First-principles data

## BaCa2Zn2 (Cmmm, no. 65)
r²SCAN results
density ρ: 3.45 g/cm3
energy above the convex hull of competing phases: 22 meV per atom
cohesive energy of the solid: 2.01 eV atom⁻¹
density of states at the Fermi energy: 0.84 per eV per atom

## Al54PN53 (R3, no. 146)
r²SCAN results
density ρ: 3.25 g/cm3
energy above the convex hull of competing phases: 25 meV per atom
cohesive energy of the solid: 5.77 eV atom⁻¹

## Y2Fe2Ga2C (C2/m, no. 12)
PBEsol results
density ρ: 6.57 g/cm3
energy above the convex hull of competing phases: -19 meV per atom
density of states at the Fermi energy: 0.49 per eV per atom

## Sc7MoB24O48 (P1, no. 1)
r²SCAN results
density ρ: 2.63 g/cm3
energy above the convex hull of competing phases: 51 meV per atom
cohesive energy of the solid: 6.78 eV atom⁻¹

## Mn6Au(P3O10)(P2O7)2 (P21/m, no. 11)
r2SCAN+U results
density ρ: 4.02 g/cm3
energy above the convex hull of competing phases: 45 meV per atom

## monoclinic niobium ditelluride (C2/m, no. 12)
optB86b-vdW results
density ρ: 7.36 g/cm3
energy above the convex hull of competing phases: -52 meV per atom
density of states at the Fermi energy: 0.40 per eV per atom
observed: density 7.6 g/cm³

## ThAl3 (P63/mmc, no. 194)
r²SCAN results
density ρ: 6.12 g/cm3
energy above the convex hull of competing phases: -36 meV per atom
cohesive energy of the solid: 4.61 eV atom⁻¹
density of states at the Fermi energy: 0.55 per eV per atom
observed: density 6.14 g/cm³ (hexagonal, powder, experimental density; X-ray density is identical)

## SrMgPd (Pnma, no. 62)
r²SCAN results
density ρ: 4.84 g/cm3
energy above the convex hull of competing phases: -23 meV per atom
cohesive energy of the solid: 3.07 eV atom⁻¹
density of states at the Fermi energy: 0.40 per eV per atom

## Nb5V3S20 (Cm, no. 8)
r2SCAN+rVV10 results
density ρ: 3.89 g/cm3
energy above the convex hull of competing phases: -1 meV per atom
cohesive energy of the solid: 4.98 eV atom⁻¹
density of states at the Fermi energy: 0.08 per eV per atom

## LiSr2Cu2O2Se2 (I4/mmm, no. 139)
r2SCAN+rVV10 results
density ρ: 5.52 g/cm3
energy above the convex hull of competing phases: 97 meV per atom
cohesive energy of the solid: 4.39 eV atom⁻¹
density of states at the Fermi energy: 0.45 per eV per atom

## manganese tungstate (P2/c, no. 13)
r²SCAN results
density ρ: 7.35 g/cm3
energy above the convex hull of competing phases: -89 meV per atom
cohesive energy of the solid: 6.06 eV atom⁻¹
observed: density 7.2 g/cm³

## Cs8K8Pb15AuCl48 (P1, no. 1)
r2SCAN+rVV10 results
density ρ: 4.06 g/cm3
energy above the convex hull of competing phases: 43 meV per atom
cohesive energy of the solid: 3.34 eV atom⁻¹